r²SCAN+rVV10 gives BiGeSb3Te7 in #156 (-0.75% (0001) biaxial strain) a calculated minimum direct band gap of 0.462 eV.
HSE06 predicts that Ge2NbO6Sc in #38 (-2% (001) biaxial strain) has a calculated minimum direct band gap of 4.080 eV.
PBE gives Al5As6In2P in #8 (+3.6% shear, axes [100] and [010]) a calculated minimum direct band gap of 0.962 eV.
PBE0@PBE predicts that SnPb3Se2Te2 in Pm (remark: doubtful: the step to a band edge, which was taken from another method's bands, may not hold here) has a calculated minimum direct band gap of 1.133 eV.
PBEsol gives Al3As7Ga4 in #160 a calculated minimum direct band gap of 0.776 eV.
GW (G0W0@PBE) gives HfTiS4 in P-3m1 (+2.4% uniaxial strain along [0001]) a calculated minimum direct band gap of 1.551 eV.
PBE+D3(BJ) gives AuI in P42/ncm (+3% biaxial strain in the (001) plane) a calculated minimum direct band gap of 1.858 eV.
HSE06@PBE predicts that AlGaIn2N4 in #7 (-0.8% (001) biaxial strain) has a calculated minimum direct band gap of 2.053 eV.